Computed values

| crystal | space group | theory | long-wavelength refractive index | optical dielectric constant | RI at 589 nm | static electronic birefringence | Δn(589 nm) | photon energy hν at the 1 per micron onset of direct absorption [eV] |
|---|---|---|---|---|---|---|---|---|
| trigonal W$_{3}$MoTe$_{4}$Se$_{4}$ | P3m1 | r2SCAN shifted to the HSE06 gap with spin–orbit coupling | 3.77 | 14.2 | 4.26 | 0.789 | 0.913 | 1.28 |